Computed values

formula  symmetry  method  remark  formation energy [eV/atom]
tetragonal YSi$_2$  -  hybrid DFT (HSE06)  -  -0.57
NaTiS$_2$  P$\bar{3}$m1  BLYP  doubtful: it includes the strain energy of another functional's geometry  -1.48